HSEsol gives a (110) slab of cubic BaCl₂ (12.9 Å film) a theoretical energy band gap of 5.90 eV. WC gives a (112̄0) slab of hexagonal ScAuGe (P6₃mc, No. 186) (6.5 Å film) a density of states N(E) averaged over approximately EF ± 0.2 eV of 0.470 states/eV per atom. PBEsol predicts that YLuScAlO6 (R3) has a harmonic average of the effective mass of holes over crystal directions of 1.859 m_e, a shear modulus (VRH average) of 79.08 GPa, a polycrystalline Young's modulus (Hill) of 205.5 GPa, a second-order elastic constant C11 of 318.3 GPa, a second-order elastic constant C12 of 152.9 GPa and a second-order elastic constant C13 of 110.7 GPa. PBE gives the (11-20) surface of ZrSiC2 (P63mc) (8.3 Å film) a VBM depth below vacuum of 3.69 eV. rev-vdW-DF2 predicts that Ta substituting for Mo in HfMoSe3Te (P3m1) (1 in 4) has a density of states N(E) averaged over approximately EF ± 0.4 eV of 0.531 states/eV per atom. PBE gives a (100) film of ZrTiSi₂ (about 8 Å thick (on the ordered crystal's own axes), with V for the outermost Ti) a work function of 3.93 eV. PBE predicts that trigonal RbK₂AgCr₂O₈ (P3̄m1, No. 164) has a highest zone-center phonon frequency of the computed cell of 947.1 cm-1 and an enthalpy of mixing ΔH_mix from the P3̄m1 end members K₃AgCr₂O₈ and Rb₃AgCr₂O₈ of -5.209 meV per atom. r²SCAN gives a (110) slab of orthorhombic Ni₂GeSi (Pmm2, No. 25) (6.9 Å film) a work function of 4.79 eV. PBE predicts that monoclinic CdMgZnO₃ (Cm, No. 8) has an average volume per atom of 13.7 Å³ per atom. GLLB-SC gives IClF6 (Cm) a theoretical energy band gap of 2.55 eV. Tersoff (force field) predicts that cubic Si₇C (P4̄3m, No. 215) has a highest zone-center phonon frequency of the computed cell of 823.5 cm-1 and an alloy formation energy referenced to the Fd3̄m phases of carbon and silicon of 84.44 meV per atom. PBEsol gives an Ag substitutional on Mg (AgMg) in rhombohedral MgZnSnGeO₆ (R3, No. 146) (1 in 4) a net μ_spin per cell of 0.999 Bohr magnetons and a max. atomic spin moment ms of 0.421 Bohr magnetons.